formula & symmetry & case & functional & result \\
\hline
GaLiPt & #194 & - & r2SCAN+SOC & calculated band-gap energy 0.00 eV \\
cubic indium(III) nitride & - & +2% uniaxial strain along [110] & LDA & E(ε) − E(0) 2.637 meV per atom; uniaxial stress (tension positive) 2.905 GPa \\